DFT results

According to r2SCAN, a Co atom occupying a Rh lattice site in In1 Mg3 Rh3 (#166) (8.33% Co) has an average DOS within approximately ±0.4 eV of the Fermi level of 0.371 states/eV per atom.

At the PBEsol level, a neutral Pt-on-Ni antisite in CoPtNiSi3 (R3m) (24-atom cell, from the pure elements) shows an E_f of 0.07 eV.

According to mTASK, a Zn atom occupying a Na lattice site in Na1 O7 P2 Y1 (#4) (1 in 4) has a total spin magnetic moment of the cell of 1 Bohr magnetons and a max. atomic spin moment m_s of 0.502 Bohr magnetons.

According to PBEsol, a neutral missing Y atom (next to 4 Se and 2 Te) in Se1 Te1 Y2 (#99) (32-atom cell) has an average DOS within approximately ±0.4 eV of the Fermi level of 0.495 states/eV per atom.

According to HSE06, the (010) surface of In2MnZr2S6 (C2/m) (5.4 Å film) (remark: not the ground state) has a magnetic moment per atom of 0.45 μ_B/atom.

At the HSE06 level, the (110) surface of NbMo3 (Fm-3m) (11.2 Å film) (remark: doubtful: it includes the strain energy of another functional's geometry) shows a surface energy σ of 3.14 J m⁻².

According to PBEsol, a neutral missing Ga atom (site 3 of 3) in Co4 Ga5 Rh1 (#123) (40-atom cell) has an average DOS within approximately ±0.4 eV of the Fermi level of 0.512 states/eV per atom, a spin polarization near E_F of 0.98 % and a max. atomic spin moment m_s of 0.164 Bohr magnetons.

According to SG4, Cd1 Hg3 P8 Si2 Sn2 (#5) has a mixing enthalpy with respect to Ama2 Hg2SnSiP4 and Ama2 Cd2SnSiP4 of -0.355 meV atom⁻¹.

At the BEEF-vdW level, the (10-10) Bi2 Ca6 Pd1 surface (#189) (14.5 Å film) shows an average DOS within approximately ±0.2 eV of the Fermi level of 0.595 states/eV per atom.

At the rev-vdW-DF2 level, a P atom occupying a S lattice site (site 3 of 3) in Mo1 S3 Se7 Ta4 (#8) (1 in 9) shows an average DOS within approximately ±0.4 eV of the Fermi level of 0.543 states/eV per atom.

According to r2SCAN+SOC, the (001) Al1 La1 Zn1 surface (#62) (11.2 Å film) has an average DOS within approximately ±0.2 eV of the Fermi level of 0.594 states/eV per atom.

According to PET-OMAD-S (machine-learned potential), Bi2 Ga2 Hf3 Pt4 Zr1 (#5) has a bulk modulus of 138 GPa.